SiO2 (space group P6422) by MS2 (remark: doubtful) => hole effective mass (harmonic mean over directions) 2.837 m_0
normal spinel magnesium orthotitanate, at a pressure of 5 GPa by GGA-PBE => atomic volume 10.5 A^3/atom
Sc₂TaNbSe₆ (space group R3, no. 146) by GGA-PBE => atomic volume 22.6 A^3/atom
BiInNi₂O₆ (space group R3, no. 146) by GGA-PBEsol => density of states within about 0.2 eV of the Fermi energy 0.483 states/eV per atom
HgCdSTe (space group P3m1), on the lattice of HgZnSTe by MACE-MPA-0 (machine-learned potential) (remark: without LO-TO splitting) => highest-frequency Γ mode without LO–TO splitting 260 1/cm
CaSrZr2O6 (space group P4/mmm) by rigid-ion Morse (force field) => minimum optical phonon frequency ω_min at the Γ point (imaginary modes negative) -84.72 1/cm
HZO (HfZrO₄) (space group P2₁, no. 4), -1.2% (001) biaxial strain by GGA-PBEsol => a-axis lattice constant 4.974 Å, unit cell dimension b 4.995 Å, c 5.285 Å, density ρ 8.441 g/cm3, average distance from each atom to its closest neighbor 2.053 Å, shortest center-to-vertex distance in the Hf coordination polyhedron 2.022 Å
8H-SiC (space group P63mc), +1% biaxial strain in the (0001) plane by Tersoff (force field) => E_strain 3.750 meV per atom, average in-plane stress (tensile positive) 5.700 GPa
CdMg2O3 (space group P3m1) by PBE0@PBE => calculated minimum direct energy gap 3.085 eV
SrCaSn2O6 (space group Fm-3m), at 5 GPa by GGA-PBEsol => atomic volume 12.8 A^3/atom
Chevrel-phase Mo₆SnS₈, under uniaxial strain of +1.6% in the [0001] direction by revTPSS (remark: doubtful) => density of states within about 0.4 eV of the Fermi energy 0.459 states/eV per atom
LiMo₃O₄ (space group Cmmm, no. 65), at a pressure of 20 GPa by LDA => density of states within about 0.2 eV of the Fermi energy 0.431 states/eV per atom
TiTa₂W₂Cr (space group C2/m, no. 12) by GGA-PBE => density of states within about 0.2 eV of the Fermi energy 0.441 states/eV per atom
TaAlCSi (space group R3m) by MS2 => density of states within about 0.2 eV of the Fermi energy 0.261 states/eV per atom, average electron speed at the Fermi level 6.459 10⁵ m/s
SnSiO4 (space group C2/m), -1% biaxial strain in the (100) plane by MACE-MPA-0 (machine-learned potential) => E_strain 0.752 meV per atom, average in-plane stress (tensile positive) -0.590 GPa
BaSr₂Ti₃O₉ (space group P4/mmm, no. 123) by r2SCAN+rVV10 => calculated minimum direct energy gap 2.545 eV
TiSn3S7Se (space group P3m1), -3% uniaxial strain along [11-20] by rev-vdW-DF2 => c 23.78 Å, density ρ 4.402 g/cm3, average distance from each atom to its closest neighbor 2.539 Å, shortest center-to-vertex distance in the Ti coordination polyhedron 2.431 Å, maximum first-shell bond length around titanium 2.551 Å, mean transverse strain ε_trans 0.740 %
InGaAl₂As₂Sb₂ (space group Pm, no. 6), +1.2% (001) biaxial strain by SevenNet-l3i5 (machine-learned potential) => atomic volume 28.8 A^3/atom
NbMoO5 (space group Amm2) by vdW-DF-C09 => total magnetic moment per atom 0.05 μB/atom
Zn₆S₅Se (space group P3m1, no. 156), +1.5% (0001) biaxial strain by GGA-PBEsol => strain perpendicular to the (0001) plane -0.939 %
GeSi₃O₈ (space group C2, no. 5), -0.8% (100) biaxial strain by PBEsol+D3 => calculated electronic band gap 4.85 eV
HfTi₂VO₈ (space group P4̄m2, no. 115), +1.2% (001) biaxial strain by GGA-PBEsol => strain perpendicular to the (001) plane -1.600 %
zinc-blende cadmium telluride, under uniaxial strain of +3.6% in the [001] direction, other dimensions fixed by B3LYP+D3(BJ) => calculated electronic band gap 1.71 eV; vs experiment: unstrained CdTe (zinc blende, F-43m): band gap 1.47 eV (298 K)
Pb₂SnTiO₆ (space group Pmm2, no. 25), shear strain of +6.75% between the [100] and [001] directions by GGA-PBE => E_strain 5.470 meV per atom, shear stress τ 1.900 GPa
LaBi₂ (space group Cmce, no. 64) by PW91 => ΔEf -0.72 eV per atom
Al₂SeS (space group P6̄m2, no. 187), (0001) biaxial strain, ε∥ = +1.6%, ε⊥ = 0 by PBE+D3(BJ) (remark: without LO-TO splitting) => highest-frequency Γ mode without LO–TO splitting 473 1/cm
GeSiO4 (space group Cmmm) by GLLB-SC => calculated electronic band gap 5.51 eV
WNBr (space group P-6m2) by rVV10 => density ρ 9.953 g/cm3, average distance from each atom to its closest neighbor 2.395 Å, a-axis lattice constant 3.087 Å, c 11.23 Å, mean first-shell distance ⟨R⟩ for the W site 2.626 Å
WMoO2S2 (space group P-6m2), at 4 GPa by PBE+D3(BJ) => relative volume change -5.341 %
PdFeGaAl (space group P4mm, no. 99) by LAK (remark: doubtful) => density of states within about 0.2 eV of the Fermi energy 0.229 states/eV per atom
CdMnSeTe (space group Cm, no. 8) by GGA-PBEsol => largest local magnetic moment (spin contribution) 3.945 Bohr magnetons
K₃ScI₆ (space group Fm3̄m, no. 225) by GGA-PBE => ΔEf -1.43 eV per atom